At the rev-vdW-DF2 level, Ni(CH2CHCH2)2* + H* -> Ni(CH2CHCH2)* + CH3CHCH2* on Ni/Si-terminated NiSi (111) (remark: a much lower path may exist) shows a length of the breaking Ni-C bond in the transition state of 2.15 Å, a C···H distance in the TS geometry (bond making) of 1.85 Å, an imaginary frequency of the transition state (magnitude, rigid slab) of 146 cm-1, a Bader charge on the adsorbate in the transition state (net) of -0.89 e and a ΔZPE‡ (forward) of -0.06 eV. At the rev-vdW-DF2 level, the reaction Ni(CH2CHCH2)(Cp)* + H* → Ni(CH2CHCH2)* + CpH* on Ni-terminated δ-Ni2Si(100) (axes b < a < c) shows a length of the breaking Ni-C bond in the transition state of 2.05 Å, a C···H distance in the TS geometry (bond making) of 1.47 Å, an imaginary frequency of the transition state (magnitude, rigid slab) of 697 cm-1, a Bader charge on the adsorbate in the transition state (net) of -0.59 e and a ΔZPE‡ (forward) of -0.02 eV. At the rev-vdW-DF2 level, the reaction Ni(CH3CH(CH2)CH3)(tmeda)Cl* + H* → Ni(tmeda)Cl* + CH3CH(CH3)CH3* on Al/Ni-terminated NiAl(110) (tmeda: tetramethylethylenediamine) (remark: further bonds break past the saddle) shows a length of the breaking Ni-C bond in the transition state of 2.03 Å, a C···H distance in the TS geometry (bond making) of 1.73 Å, an imaginary frequency of the transition state (magnitude, rigid slab) of 571 cm-1, a Bader charge on the adsorbate in the transition state (net) of -0.35 e and a ΔZPE‡ (forward) of -0.04 eV. According to rev-vdW-DF2, the reaction Ni(cyclo[C(CHCH3)CHCHCHCH])(EtCp)* → Ni(EtCp)* + cyclo[C(CHCH3)CHCHCHCH]* on Ni(111) has a length of the breaking Ni-C bond in the transition state of 2.59 Å, an imaginary frequency of the transition state (magnitude, rigid slab) of 29 cm-1, a Bader charge on the adsorbate in the transition state (net) of -0.50 e and a ΔZPE‡ (forward) of 0.02 eV.